First-principles data

| Compound | Symmetry | System | Theory | Theoretical band gap [eV] |
|---|---|---|---|---|
| cubic GaAl6BN8 | No. 216 | pressurized to 4.5 GPa | PBE0 | 5.22 |
| TaRh2Cu | Pmmm | - | HSE06 | 0.00 |